formula; symmetry; system; method; remark; result
hydroxylated monoclinic ZrO2(-111) with 4.5 bridging OH/nm²; -; "reaction (O)2Zr(NEtMe)2* + H2O → (O)2Zr(NEtMe)(OH)* + HNEtMe (co-reactant's ligand exchange; following O-H* + Zr(NEtMe)4 → O-Zr(NEtMe)3* + HNEtMe and then O-H* + O-Zr(NEtMe)3* → (O)2Zr(NEtMe)2* + HNEtMe; the grafted Zr is bonded to four O of the surface), cell cross-section 1.33 nm² parallel to the surface"; HSE06-D3(BJ)//r²SCAN+rVV10; "not checked against measurements; the reference surface relaxed to a lower form"; "adsorption energy before reaction (negative if bound) -1.34 eV; reaction energy ΔE, separated reactants → separated products 0.82 eV; ΔE_rxn from the separated reactants to the separated products, at the most favourable site found -0.34 eV; pre-desorption reaction energy, from separated reactants to adsorbed products -1.19 eV; desorption energy of the gas-phase product 2.00 eV"
amorphous SiO2 with 4.1 OH/nm²; -; "reaction O-H* + MoCl5 → O-MoCl4* + HCl at a full inhibitor layer of 1,3-dimethylimidazol-2-ylidene (bound by IMe + H* → C5H9N2*; 0.7 per nm²), 10 Pa gas pressure, 1.45 nm² cell"; transition-state theory on rev-vdW-DF2//r²SCAN+rVV10; "not checked against measurements; one patch of a glass that a learned potential made; the slab has a lower form; with estimated vibrations"; "log10(r_net / s⁻¹) per site at 250 °C, competing reactions neglected -3.8; log10(r_net / s⁻¹) per site at 400 °C, competing reactions neglected -0.2; log10(r_net / s⁻¹) per site at 550 °C, competing reactions neglected 0.3"
Ge (Fd-3m) with Te on 1.56% of the Ge sites (6.8×10²⁰ cm⁻³); -; periodic array of neutral dopants, at the undoped r2SCAN lattice, conduction band edge taken at L; DFT-r2SCAN; not checked against measurements; spin-orbit correction to the Fermi energy measured from the conduction band minimum of the undoped host with rigid bands at the same electron density 0.000 eV
extra Sb atom in organosilicate glass (SiCOH) with CH2 as a quarter of its bridges; -; charge +2, Fermi level at the gap centre, ⟨lowest-energy site⟩ averaged over the simulation cells; HSE06 on r²SCAN geometries; "not checked against measurements; the glass is a bond-switching model"; formation energy with μ_Sb set to the energy of an isolated Sb atom 3.25 eV
Co/Si-terminated CoSi(100) with adsorbed SiI; -; -; r²SCAN+rVV10//rev-vdW-DF2; "the same calculation in rev-vdW-DF2 missed its lab check; some starts fell apart, so it may be short-lived; the slab's lower magnetic state isn't used"; reaction energy to form it from the gases SiH4, HI and H2 -2.08 eV
fragmentation of an isolated ZnH(OH) molecule into ZnH⁻ and OH upon electron attachment; -; -; CCSD(T)//ωB97X-D3(BJ); not checked against measurements; thermochemical threshold at 0 K 3.64 eV
a-InGaZnO (In:Ga:Zn = 2:2:1); -; "O atom (bonded to 1 In and 2 Ga; 2.58 Å from the defect) at interstitial H (charge -1; as H on metal; nearest metals In at 1.9 Å, In at 2.0 Å, Ga at 2.6 Å, Ga at 3.1 Å and In at 3.1 Å)"; DFT-r2SCAN; "such values missed their lab check; a learned potential made the glass; usually not the lowest form at this charge"; "electric quadrupole coupling constant C_Q of the O-17 nucleus 5.85 MHz; EFG asymmetry parameter η 0.49"
H2O* → OH* + H* on O-precovered, Si-terminated tetragonal MoSi2(112) (14.5 O/nm²); -; 1.24 nm² of surface per periodic cell; rev-vdW-DF2; "this method missed its lab check on clean surfaces' barriers; the layer has a lower arrangement that the search missed; the barrier may be too high, as the path starts above the reactants' lowest state; the surface itself rearranges; the layer rearranges into a higher form than its reference, and a lower one may exist; may include a further rebuilding of the surface"; change in apparent activation energy relative to the clean surface, both measured from the gas phase 0.30 eV
exchange reaction ZrCl4(g) + Al(CH3)3(g) → Zr(CH3)Cl3(g) + Al(CH3)2Cl(g); -; -; CCSD(T)//ωB97X-D3(BJ); not checked against measurements; 298 K reaction enthalpy 13.3 kJ/mol
ruthenium; Fm-3m; under [100] uniaxial tensile stress; DFT-r2SCAN; past the first instability in r2SCAN; "transverse strain perpendicular to the loading direction and to [010] at 7.5% tensile strain -2.1 %; transverse strain perpendicular to the loading direction and to [010] at 10% tensile strain -2.6 %; transverse strain perpendicular to the loading direction and to [010] at 12.5% tensile strain -3.1 %; transverse strain perpendicular to the loading direction and to [010] at 15% tensile strain -3.5 %; transverse strain perpendicular to the loading direction and to [010] at 17.5% tensile strain -4.0 %; transverse strain perpendicular to the loading direction and to [010] at 20% tensile strain -4.4 %"
H2S adsorbed on GaAs(110), with one OH on each top Ga and one H on each top As; -; coverage 0.74 per nm², intact; RPBE-D3//r²SCAN+rVV10; "not checked against measurements; the surface is metastable, as it has a lower form; at best metastable, as a reacted form is lower in r2SCAN+rVV10"; adsorption energy (negative if bound) -0.40 eV
electron-impact cracking of SiCl3(NH2) gas to SiCl2(NH2)⁺ + Cl + 2e⁻; -; -; PBE0-D3(BJ)//ωB97X-D3(BJ); not checked against measurements; thermochemical threshold at 0 K 11.72 eV
polar orthorhombic (Pca21) HfO2 with Ca on 9.38% of the cation sites and compensating vacancies on 4.69% of the O sites; -; zero pressure, single Hf29Ca3O61 SQS realization, uniform (no nucleation or domain walls) switching through the tetragonal phase; r²SCAN+rVV10; "not checked against measurements; the polar phase is strongly distorted; a more distorted form of the stress-free polar phase is lower; the tetragonal structure is distorted; the reversed state isn't stable"; barrier to reach the tetragonal phase 9.1 meV per formula unit
scission of chemisorbed SiO into O and Si adatoms on Si-terminated NiSi2(111); -; -; RPBE//rev-vdW-DF2; -; "barrier height from the adsorbed reactant to the transition state 1.56 eV; ETS relative to the gas-phase reactant -0.56 eV"
isolated Tc⁰–Cd⁰ atom pair; -; zero of energy at infinitely separated atoms, lowest electronic state obtained; scalar-relativistic Hartree-Fock; not checked against measurements; "interaction energy at a separation of 0.35 Å 8243.6 eV; interaction energy at a separation of 0.4 Å 5650.0 eV; interaction energy at a separation of 0.45 Å 4031.1 eV; interaction energy at a separation of 0.5 Å 2978.9 eV; interaction energy at a separation of 0.6 Å 1711.9 eV; interaction energy at a separation of 0.7 Å 998.1 eV"
AlHBr* → AlBr* + H* on the Al-terminated Al3Ta(110) surface; -; -; r²SCAN+rVV10//rev-vdW-DF2; "the same calculation in rev-vdW-DF2 missed its lab check; the top lies below the separated reactants or products"; barrier height from the adsorbed reactant to the transition state 0.51 eV
amorphous InGaZnO4 with a low mass density of 5.53 g cm⁻³; -; Ga atom (bonded to 5 O at 1.83 to 2.18 Å), defect-free, melt-quenched sample 2; LAK on r²SCAN geometries; "such values missed their lab check; a learned potential made the glass"; C_Q (e²qQ/h) of ⁷¹Ga 20.9 MHz
NiCl2(10-14) surface; -; reaction Ni* + 2 Cl* + Hdmae(g) → Ni vacancy + NiCl(dmae)(g) + HCl(g) (dmae = 2-dimethylaminoethoxide) at a top Ni atom (originally bonded to 5 Cl), simulation cell with a 1.44 nm² cross-section parallel to the surface; ωB97M-V//r²SCAN+rVV10; r2SCAN+rVV10 missed its lab check on which materials etch; overall reaction energy per atom removed 3.17 eV
clean GaN(10-10) surface with an adsorbed Ir_6 cluster; -; no reaction with the surface; HSE06+D3(BJ)//r²SCAN+rVV10; "the same calculation in r2SCAN+rVV10 missed its lab check; a larger cell may hold a lower, longer shape; rests on an intact structure that is metastable against reacting with the surface; the program warned about an electronic state; the flat form isn't level"; energy of the heaped or upright form less the flat-lying form 0.30 eV
C2H6 adsorbed on bare cubic TaN(100), distorted; -; coverage 0.65 per nm², intact; r²SCAN+rVV10; "this method missed its lab check; the thin slab distorts; the surface is metastable, as it has a lower form"; adsorption energy (negative if bound) -0.36 eV
AlN(0001), with NH2 on three in four of the top Al atoms and NH3 on the rest; -; bis(acetylacetonato)dicarbonylruthenium adsorbed, 1.00 nm² cell; transition-state theory on optB88-vdW//r²SCAN+rVV10; "not checked against measurements; crowded by its periodic images; the polar slab has an unscreened field"; "Arrhenius activation energy of molecular desorption at 250 °C 0.84 eV; log10 of the first-order rate constant for molecular desorption in s⁻¹ at 150 °C 9.1; log10 of the first-order rate constant for molecular desorption in s⁻¹ at 250 °C 11.1; log10 of the first-order rate constant for molecular desorption in s⁻¹ at 350 °C 12.4"
Gd-substituted wurtzite GaN (8.33% cation-site substitution); -; (0001)-oriented film at 0% biaxial strain, single Ga44Gd4N48 special quasirandom structure, monodomain; r²SCAN+rVV10; not checked against measurements; "elastic constant C11 319 GPa; elastic constant C12 135 GPa; elastic constant C13 109 GPa; elastic constant C33 336 GPa; elastic constant C44 85 GPa"
antiparallel bilayer HfS2 with AbC AcB stacking; -; biaxial strain of -4%, stacking sequence read from the bottom up, capital letters denote anions; DFT (LDA); not checked against measurements; "vertical distance between the nearest atomic planes of adjacent layers 2.860 Å; electrostatic potential difference (vacuum above minus vacuum below) 122.3 mV; interlayer shear mode of rigid layers 13.3 cm-1; rigid-layer breathing mode frequency 34.0 cm-1; interlayer electrostatic potential difference (top minus bottom, averaged over each layer's atoms) 102.9 mV"
diamond (carbon); -; Ag interstitial defect, μi = μi(pure element) for every species; r²SCAN with HSE06 band edges; "a lower state may be missing; not converged with the cell's size; not checked against measurements"; "E_form (EF at midgap) 25.11 eV; defect charge state q (EF at midgap) 0.00 e"
reaction MoCl2Br3(g) + e⁻ → MoClBr3(g) + Cl⁻(g); -; -; CCSD(T)//ωB97X-D3(BJ); "not checked against measurements; some of this molecule's thresholds have a large triples correction"; thermochemical threshold at 0 K -1.68 eV
D022 Al3V; I4/mmm; D022 structure; LAK; not checked against measurements; "ballistic conductance per unit area across the (001) plane 0.0977 ×10¹⁵ S/m²; ballistic conductance per unit area across the (100) plane 0.0683 ×10¹⁵ S/m²; ballistic conductance per unit area across the (110) plane 0.0648 ×10¹⁵ S/m²; ballistic conductance per unit area across the (101) plane 0.0761 ×10¹⁵ S/m²; ballistic conductance per unit area across the (111) plane 0.0706 ×10¹⁵ S/m²; ⟨G/A⟩ in the ballistic limit, averaged over all plane normals 0.0797 ×10¹⁵ S/m²"
RuAl(110) (clean surface); -; "Cl atom (bonded to Al and 2 Ru of the surface; one of 2 alike) of reacted SOCl2 (split into OS (on Al and Ru) and 2 × Cl (on Al and Ru)), adsorbed at an areal density of 1.00/nm²"; r²SCAN ΔSCF on r²SCAN+rVV10 geometries; "not checked against measurements; other products may be lower"; "Cl 2p3/2 CLS vs. S-bonded Cl in gas-phase SOCl2 (WF of the adsorbate-free surface added) -2.85 eV; Cl 2p3/2 binding-energy shift excluding final-state relaxation, relative to Cl bound to S in gaseous SOCl2 and aligned to the vacuum level by adding the adsorbate-free work function -0.07 eV; Cl 2p3/2 final-state shift (screening part only) vs. S-bonded Cl in SOCl2(g), after adding the adsorbate-free surface work function -2.78 eV"
monoclinic hafnia; -; complex formed by C at the O position and a H interstitial defect, O site surrounded by 3 Hf atoms averaging 2.08 Å away, m_tot(q = +3) = 0 μB, m_tot(q = +2) = 1 μB, q = +3 not in its ground-state configuration; DFT-r2SCAN; "it has rearranged away from the named sites; one charge is never the lowest (negative U); the carrier changes its orbital on the way; one vibration describes it poorly; the host also self-traps holes; such barriers missed their lab check, and real ones can be far lower"; classical hole capture barrier at charge +2 from the configuration coordinate diagram 0.05 eV
Gd-substituted wurtzite Al0.67Sc0.33N (8.33% cation-site substitution); -; fully relaxed Al28Sc16Gd4N48 supercell, one special quasi-random structure; DFT-PBEsol; -; c-axis longitudinal acoustic velocity with piezoelectric stiffening 7.65 km s⁻¹
polar orthorhombic (Pca21) Hf0.5Zr0.5O2 with Sc on 12.5% of the cation sites and compensating vacancies on 3.12% of the O sites; -; fully relaxed Hf14Zr14Sc4O62 supercell, one special quasi-random structure; DFT-r2SCAN; not checked against measurements; calculated band gap (counting any defect levels) 4.12 eV
TiO2 in the rutile structure with Ti partially replaced by Al and Ta (1 and 1, respectively, in 8 formula units); -; most stable configuration found, pseudomorphic (110) film on IrO2, Cm symmetry, parent rutile axes a ≤ b, monodomain, 0 K, fixed strain; DFT-PBEsol; "the same calculation in r2SCAN+rVV10 missed its lab check; for one orientation of the dopants; the cell is polar, so this may be a frozen ferroelectric's response; r2SCAN+rVV10 missed a lab check of how strain shifts anatase's soft mode; undoped rutile TiO2 comes out much too soft"; "out-of-plane polarization change ΔP⊥ under a field of 1 MV/cm applied in the softer sense 9.13 μC/cm2; stored energy density at an out-of-plane field of 1 MV/cm in the softer direction 4.91 J/cm³"
intermediate in the aqueous cleavage of the Si-N bond of Si(NHSiH3)3-NH2 (a cluster model of silicon nitride) by H2F3⁻; -; "3 further explicit waters, etchant at 1 mol/L, associative path; at this point: adduct"; ωB97M-V/SMD//B3LYP-D4; -; "Wiberg index of the scissile Si–N bond to the leaving group 0.45; net atomic charge of the silicon centre from intrinsic atomic orbitals 1.74 e; partial charge on the leaving nitrogen from intrinsic atomic orbital analysis -0.77 e; Si-F WBO (newly formed bond) 0.43"